Calculated properties

Formula  Symmetry  System  Method  Remark  Result
tricarbonyl(1,3-cyclohexadiene)ruthenium adsorbed on bare RuAl(110)  -  not dissociated, surface concentration 1.00E14 cm-2  r²SCAN+rVV10  -  deformation energy of the surface 0.43 eV; adsorbate preparation energy 3.82 eV; interaction energy of the deformed adsorbate and surface -8.71 eV; Ec^nl contribution to E_ads -0.99 eV
Ru  Fm-3m, No. 225  substitutional Nb on the Ru site at the (111) intrinsic stacking fault  r²SCAN (VASP)  this method missed its lab check  change in fault energy per 1% of sites, estimated for a dilute random solid solution 1.3 mJ/m²
the reaction CCCC* → CCC* + C* on Ir(211)  -  -  rev-vdW-DF2  this method missed its lab check  activation barrier relative to the adsorbed reactant 1.19 eV
amorphous In-Zn mixed oxide with a molar In-to-Zn ratio of 1:1  -  O atom (bonded to 2 In and 2 Zn; to 3 In and 1 Zn without the defect; 2.50 Å from the defect) at an O vacancy (charge 0; the missing O was bonded to 2 In and 1 Zn; nearest metals Zn at 1.7 Å, In at 1.7 Å, In at 2.1 Å, In at 3.2 Å and In at 3.4 Å)  r²SCAN  such values missed their lab check; a learned potential made the glass  ¹⁷O QCC (C_Q) 2.70 MHz; quadrupole asymmetry parameter η 0.37
Al2O3  R-3c, No. 167  corundum structure, (0001)[1-100] shear, all other stress components relaxed  r²SCAN  -  true shear stress τ at γ = 19.2% 17.4 GPa; true shear stress τ at γ = 21% 16.9 GPa
zinc-blende GaSb  F-43m  P on Ga's site  HSE  -  lowest value of q among the stable charge states 0.00 e
bare Cu(111) slab  -  reaction [CH3S]* + Ru(tmm)(CO)3 → [CH3S]Ru(tmm)(CO)2* + CO (Ru(tmm)(CO)3 = tricarbonyl(trimethylenemethane)ruthenium) at a full inhibitor layer of methanethiol (bound by MeSH → CH3S* + ½ H2; 6.1 per nm²), 1.48 nm² supercell  rev-vdW-DF2//r²SCAN+rVV10  not checked against measurements  ΔE_rxn (separated reactants → adsorbed products) 1.02 eV; energy of the separated products relative to the separated reactants 1.05 eV
dissociative electron ionisation of an isolated HO2 molecule giving neutral OH, O⁺ and 2 outgoing electrons  -  parent molecule: hydroperoxyl radical  PBE0-D3(BJ)//ωB97X-D3(BJ)  not checked against measurements  thermochemical reaction threshold ΔE(0 K) 16.72 eV
Si0.5Ge0.5(100)-(2×1), with one F on each dimer atom  -  etch step F2(g) → F (on a further Si) + F (on the site's own Si and its neighbour Ge), with the surface's Si-Ge parted (the first reaction of F2 near the Si-Si back bond of (*Ge)(*GeF)(*Si)SiF), at a site with one Si that starts bonded to F at 1.59, Si at 2.35, Ge at 2.39 and Ge at 2.47 Å, 1.22 nm² cell  rev-vdW-DF2//r²SCAN+rVV10  not checked against measurements; one random arrangement of the alloy  E_ads of the reactant (negative if bound) -0.16 eV; product energy relative to the separated reactants -6.52 eV
Ti-for-P substitution in suspended monolayer black phosphorus  -  -  dielectric-dependent range-separated hybrid r²SCAN  such values missed their lab check  transition level ε(0/1-) measured from the VBM 1.82 eV; transition level ε(0/1-) measured down from the CBM 0.33 eV; (0/-1) charge transition level relative to the vacuum level -3.94 eV
otherwise H-saturated Ge(110)  -  reaction Si2H6(g) → SiH3* + SiH3* (dissociative adsorption) at two bonded surface atoms (bare Ge and bare Ge), 1.36 nm² surface cell  transition-state theory on HSE06-D3(BJ)//r²SCAN+rVV10  r2SCAN+rVV10 missed its lab check on barriers  log10 of the reaction rate per free site in s⁻¹ from the gas at 1 Torr and 300 °C -0.8; log10 of the reaction rate per free site in s⁻¹ from the gas at 1 Torr and 400 °C -0.4; log10 of the reaction rate per free site in s⁻¹ from the gas at 1 Torr and 500 °C -0.2; log k (base 10, s⁻¹) referenced to the adsorbed state, T = 300 °C 4.9; log k (base 10, s⁻¹) referenced to the adsorbed state, T = 400 °C 5.9; log k (base 10, s⁻¹) referenced to the adsorbed state, T = 500 °C 6.6
Au adatom on Au-terminated fluorite AuAl2(100)  -  lowest-energy termination, no surface reconstruction  r²SCAN  this method missed its lab check on pure metals' adatoms; its lowest form is Al vacancy plus Al adatom plus Au adatom; this ideal face wouldn't be stable in equilibrium  migration energy Em 1.18 eV; migration barrier counted from the lowest metastable state on its path 1.04 eV